DFT results

HSE06 ΔSCF on r2SCAN+rVV10 geometries run on (101)-oriented α-cristobalite SiO2 with surface concentrations of 2.4 × 10¹⁴ OSi(CH3)3/cm² and 2.4 × 10¹⁴ OH/cm², surface O atom (bonded to 2 Si, and to S of the adsorbate; 2.7 Å below the adsorbate-free surface's top heavy atom) beside adsorbed atomic S, coverage 0.61 per nm² (remark: its lab check passed, but had no case like this; one of several forms of this termination; at best metastable, as a reacted form is lower) finished: O 1s BE (vs. E_vac of the adsorbate-free surface, one-point calibration to experiment) = 538.76 eV, O 1s core-level shift with respect to the substrate line = 1.54 eV
r2SCAN ΔSCF on r2SCAN+rVV10 geometries run on clean m-HfO2(001), surface O atom (bonded to 2 Hf, and to B of the adsorbate; level with the adsorbate-free surface's top heavy atom) beside intact adsorbed BF3, coverage 0.95 per nm² (remark: its lab check passed, but had no case like this; the surface is metastable, as it has a lower form; partly dissociated, with a bond stretched by over 18%; at best metastable, as a reacted form is lower; a bond of the surface opens) finished: O 1s BE (vs. E_vac of the adsorbate-free surface, one-point calibration to experiment) = 537.11 eV, O 1s core-level shift with respect to the substrate line = 1.06 eV, initial-state component of the O 1s binding energy shift with respect to the substrate line = 0.10 eV, ΔBE_final(O 1s) vs. substrate peak = 0.96 eV
PBEsol ΔSCF on r2SCAN+rVV10 geometries run on clean Ge(100)-p(2×2) with buckled dimers, O atom (bonded to C and Si, and to Ge of the surface) of intact adsorbed SiMe3(OMe), coverage 0.78 per nm² (remark: its lab check passed, but had no case like this) finished: O 1s BE (vs. E_vac of the adsorbate-free surface, one-point calibration to experiment) = 537.90 eV
r2SCAN ΔSCF on r2SCAN+rVV10 geometries run on clean α-Al2O3(0001), surface O atom (bonded to 5 Al; 2.2 Å below the adsorbate-free surface's top heavy atom; one of 2 alike) beside the adsorbed product of the step SiH3* → SiH2* + H* (earlier: SiH3(NiPr2) dissociates at its bond to NiPr2), coverage 0.73 per nm² (remark: its lab check passed, but had no case like this; the product may have lower forms) finished: O 1s BE (vs. E_vac of the adsorbate-free surface, one-point calibration to experiment) = 535.63 eV, O 1s core-level shift with respect to the substrate line = 0.29 eV, initial-state component of the O 1s binding energy shift with respect to the substrate line = 0.34 eV, ΔBE_final(O 1s) vs. substrate peak = -0.05 eV
PBEsol ΔSCF on r2SCAN+rVV10 geometries run on hydroxylated (-111) surface of monoclinic ZrO2 with 4.5 bridging OH groups per nm², surface O atom (bonded to 3 Zr, and to Zr of the adsorbate; 0.8 Å below the adsorbate-free surface's top heavy atom) beside intact adsorbed Zr(NMe2)4, coverage 0.75 per nm² (remark: its lab check passed, but had no case like this; a bond of the surface opens) finished: O 1s BE (vs. E_vac of the adsorbate-free surface, one-point calibration to experiment) = 534.76 eV, O 1s core-level shift with respect to the substrate line = -0.07 eV